rigid-ion Morse (force field) run on Ba4Ti3SnO12 (R3m) (remark: doubtful) finished: mixing energy relative to BaTiO3 and BaSnO3 in the R3m structure = -2.031 meV per atom
PBE0 run on Ba4TiSn3O12 (Im-3m, #229) (remark: doubtful: it includes the strain energy of another functional's geometry) finished: mixing energy relative to BaTiO3 and BaSnO3 in the R3m structure = 1.295 meV per atom